Computed values

Formula, Symmetry, Functional, Remark, Result, experiment
14H-carborundum, P3m1, PBE0@PBE, -, calculated band-gap energy 3.39 eV, "SiC (phase not stated): band gap 2.3 eV (298 K, one of two polymorphs)"
SrCaTi2O6, P4mm, PBEsol, doubtful, distance from strontium to the closest atom in its first coordination shell 2.630 Å; longest center-to-vertex distance in the Sr coordination polyhedron 2.929 Å, -